DFT results

When the reaction Ru(cymene)(chd) → C16H21Ru* + H* (by C-H scission; Ru(cymene)(chd) = (1,3-cyclohexadiene)(p-cymene)ruthenium) on amorphous WO3 with 4.1 OH/nm² (model of the native oxide on W) (slab cell with a surface area of 1.46 nm²) is calculated with optB88-vdW//r2SCAN+rVV10 (remark: r2SCAN+rVV10 missed its lab check on barriers; a lower path may exist; one patch of a glass that a learned potential made), the transition-state energy (relative to the separated reactants) is 0.16 eV.

When gaseous Si(iBu)Cl2 (name: dichloro(isobutyl)silicon) is calculated with ωB97M-V without VV10//ωB97X-D3(BJ), the dipole moment is 2.38 D.

We ran ωB97M-V//ωB97X-D3(BJ) on the gas-phase dissociative electron attachment e⁻ + Fe(C6H6) → Fe⁻ + C6H6 (remark: not checked against measurements; unsure, as CCSD(T) disagrees; spin-contaminated) and found that its thermochemical threshold energy at 0 K is 0.18 eV.

We ran PBEsol ΔSCF on r2SCAN+rVV10 geometries on a C atom (in C7H12HfN; bonded to H, 2 C and Hf; one of 5 alike) of the adsorbed product of the step O-Hf(C5H5)(NMe2)2* + H2 → O-HfH(C5H5)(NMe2)* + HNMe2 (earlier: HfCp(NMe2)3 binds at O-H and loses NMe2 as HNMe2) on α-cristobalite SiO2(101) surface with 4.9 single silanol groups per nm² (surface concentration Γ = 0.61 nm⁻²) (remark: its lab check passed, but had no case like this; the product may have lower forms) and found that its core-level C 1s binding energy (from the vacuum level of the adsorbate-free surface, calibrated to one measured line) is 290.34 eV.

We ran DFT (r2SCAN) on Zn+Ta co-substituted GaN in the zinc blende structure (cation site fractions: Zn 8.33%, Ta 4.17%) (cell and ions relaxed to zero stress, single Ga42Zn4Ta2N48 SQS cell) (remark: not checked against measurements) and found that its lattice constant a is 4.524 Å.

When the reaction [C2H5O]* + MoOCl4 → Cl* + [C2H5O]MoOCl3 at a full inhibitor layer of ethanol (bound by EtOH → C2H5O* + ½ H2; 6.7 per nm²) on clean tungsten (110) surface (1.48 nm² slab cell, gas phase at 10 Pa) is calculated with transition-state theory on optB88-vdW//r2SCAN+rVV10 (remark: not checked against measurements; a lower path may exist; each molecule is taken to wait as the bound ion; with estimated vibrations), the log10 of the reaction probability per collision (400 °C) is 0.0.

We ran transition-state theory on CCSD(T)//PBE0-D3(BJ) on the gas-phase reaction AlMe2(OiPr) + H2O → AlMe(OH)(OiPr) + CH4 (remark: not checked against measurements; the reactants first form a complex; the barrier from the reactants' complex may be much higher) and found that its log10 of the rate per molecule in s⁻¹ under 100 Pa of the co-reactant (200 °C) is 2.2, its log10 of the rate per molecule in s⁻¹ under 100 Pa of the co-reactant (300 °C) is 2.2 and its log10 of the rate per molecule in s⁻¹ under 100 Pa of the co-reactant (400 °C) is 2.3.

We ran DD-r2SCAN on Fe on In's site in bixbyite In2O3 in Ia-3 (on the In site with 6 O neighbours at a mean 2.19 Å, net spin 4 μB at charge +1 and 5 μB at charge 0) and found that its mass-weighted displacement ΔQ between the charge states (+1/0) is 2.12 amu^½ Å and its largest displacement of an atom between the charge states (+1/0) is 0.14 Å.

When tetragonal SeTa2 in No. 129 (r2SCAN-relaxed structure) is calculated with DFT (PBEsol) (remark: without dispersion, so weakly bound layers or chains may lie too far apart), the product ρλ of resistivity and mean free path (constant mean free path, along a) is 18.8 ×10⁻¹⁶ Ω m², the product ρλ of resistivity and mean free path (constant mean free path, along c) is 33.2 ×10⁻¹⁶ Ω m² and the product ρλ of resistivity and mean free path (constant mean free path, from the conductivity's mean over directions) is 22.0 ×10⁻¹⁶ Ω m².

We ran LAK on r2SCAN geometries on an In atom (bonded to 5 O; 2.71 Å from the defect) at interstitial H (charge -1; as H on metal; nearest metals Ga at 1.6 Å, In at 2.1 Å, In at 2.7 Å, Zn at 3.3 Å and In at 3.4 Å) in glassy InGaZnO4 (remark: such values missed their lab check, which had only other elements; a learned potential made the glass; usually not the lowest form at this charge) and found that its quadrupole coupling C_Q of ¹¹⁵In is 398 MHz.

When H_i defect in amorphous In-Ga-Zn oxide, cation ratio In:Ga:Zn = 3:1:1 (averaged over samples, Fermi level at E_C, chemical potential from ½H2) is calculated with hybrid DFT (HSE06) (remark: a learned potential made the glass; the activation energy is too high, to judge by measurements), the lowest formation energy plus long-range migration barrier (charge +1) is 0.03 eV.

We ran PBE0-D3(BJ)//ωB97X-D3(BJ) on the gas-phase dissociative electron attachment e⁻ + Pd(allyl)2 → Pd(allyl)⁻ (rearranged) + allyl (remark: not checked against measurements) and found that its thermochemical threshold energy at 0 K is 2.01 eV.

We ran HISS on oxygen vacancy with incorporated hydrogen near the interface between amorphous HfO2 and the amorphous In2O3 beneath it (distance from interface 1 into the amorphous In2O3: 0.6 Å) (remark: one site in one model; one charge is only metastable; the passivant doesn't stay bonded at the defect; includes a wider rearrangement of the stack; the same calculation in HSE06 missed its lab check) and found that its transition level above valence band of amorphous In2O3 (+3/+2) is 4.31 eV.

We ran ωB97M-V/SMD//B3LYP-D4 with no outer waters on the complexation reaction [Al(C3H2O4)(H2O)4]⁺ + C3H2O4²⁻ → [Al(C3H2O4)2(H2O)2]⁻ + 2 H2O in water (ligand, in any protonation state: malonate) (remark: this method missed its lab check; the method's mean absolute error on like measurements is 8.1 log units) and found that its log10 of the binding constant at 25 °C is 19.8 and its standard Gibbs energy of reaction at 25 °C is -113.1 kJ/mol.

When gaseous PtBr(CO)2 (name: bromodicarbonylplatinum) is calculated with B2GP-PLYP-D3(BJ)//ωB97X-D3(BJ) (remark: not checked against measurements), the vertical ionization energy is 8.56 eV, the adiabatic ionization energy is 8.32 eV, the vertical electron affinity is 2.54 eV, the adiabatic electron affinity is 3.36 eV and the anion vertical detachment energy is 4.00 eV.

When a Ga atom (neighbours O at 1.82, 1.85 and 1.86 Å; nearest metal Ga at 3.04 Å; 1.83 Å from the defect) with the most spin in its sphere at an O vacancy holding one H (charge 0; as H on metal; the missing O was bonded to 1 Ga and 3 Zn; nearest metals Zn at 1.4 Å, Ga at 1.8 Å, Ga at 3.2 Å, Zn at 3.4 Å and Ga at 3.6 Å) in amorphous In-Ga-Zn-O (In:Ga:Zn = 1:3:2) is calculated with HSE06 on r2SCAN geometries (remark: a learned potential made the glass; this form is never the stable one in HSE06), the net s spin on the atom (in its PAW sphere) is 0.085 electrons, the net p spin on the atom (in its PAW sphere) is 0.106 electrons and the net d spin on the atom (in its PAW sphere) is 0.010 electrons.

When the reaction Al(CH3)2* → Al(CH3)* + CH3* on Mo(110) is calculated with RPBE//rev-vdW-DF2 (remark: no saddle, as the path falls straight to the products), the energy of the proposed path's top above the adsorbed reactant is 0.11 eV.

We ran r2SCAN+rVV10 on t-KNbO3(001) (space group P4mm) between TiC(001) electrodes in short circuit (16 cation planes thick, ending in NbO2 below and KO above, rock-salt TiC strained to fit the film, abrupt single-domain model, polarized away from the top interface, at the interface that the polarization points away from) (remark: not checked against measurements; the electrode is strained by up to 8.1%) and found that its distance from the film's outermost cations to the electrode's first plane is 2.63 Å, its buckling of the electrode's first plane is 1.09 Å, its Bader charge of the nearer half of the electrode is 2.80 e/nm², its mean Bader charge of the film's outermost O is -1.26 e and its greatest height of the film's O beyond its outermost cations is 0.18 Å.

We ran rev-vdW-DF2//r2SCAN+rVV10 on CO adsorbed on H-terminated Si(110), with one H on each top Si atom (adsorbed without dissociation, 0.80/nm²) (remark: not checked against measurements) and found that its adsorption energy (negative if bound) is -0.09 eV.

When the carbon interstitial in wurtzite gallium nitride in No. 186 is calculated with DFT (r2SCAN) (remark: this charge state isn't settled), the Bader charge of the C atom (defect charge 0) is -0.24 e.

We ran r2SCAN+rVV10 on the reaction [C4H7O2]* + HfCl4 → Cl* + [C4H7O2]HfCl3* at a full inhibitor layer of butanoic acid (bound by nPrCOOH → C4H7O2* + ½ H2; 6.3 per nm²), less one molecule per cell, on clean ruthenium (0001) surface (slab cell with a surface area of 1.57 nm²) (remark: not checked against measurements) and found that its reaction energy (from the separated reactants to the adsorbed products) is 0.02 eV.

We ran DFT (r2SCAN) on a pair made of carbon substituting for oxygen and a gallium interstitial in β-gallium oxide in No. 12 (charge +1, on the Ga site with 4 O at 1.84 to 1.87 Å and the O site with 3 Ga at 1.84 to 1.94 Å, atom: Ga with 1 C at 1.82 Å, 3 O at 1.87 to 1.94 Å and 1 Ga at 2.52 Å, part of the defect) and found that its Bader charge of Ga (ground state) is 1.54 e.

When Pt_Si in NbSi2(10-12) (Si-terminated, top-plane site) is calculated with r2SCAN+rVV10 on rescaled rev-vdW-DF2 geometries (remark: the same calculation in rev-vdW-DF2 missed its lab check on pure metals), the substitution energy (Pt taken from solid Pt, Si returned to solid Si) is 0.92 eV and the segregation energy (from the like site 4.1 Å deep, negative if this site is favored) is -0.29 eV.

We ran DFT (r2SCAN) on an N vacancy near the interface of Si3N4 on the polar faces of GaN (3.9 Å into the GaN from interface 1, the Ga face, (0001), of GaN against Si3N4, total charge +1, reaction: the N vacancy + H2 → 2 H on its cations) (remark: one path at one site in one model; only H's modes are counted; not checked against measurements) and found that its zero-point correction to the forward barrier (with hydrogen) is -0.102 eV, its zero-point correction to the forward barrier (with deuterium) is -0.072 eV, its zero-point correction to the reverse barrier (with hydrogen) is -0.026 eV, its zero-point correction to the reverse barrier (with deuterium) is -0.019 eV, its zero-point correction to the reaction energy (with hydrogen) is -0.076 eV and its zero-point correction to the reaction energy (with deuterium) is -0.053 eV.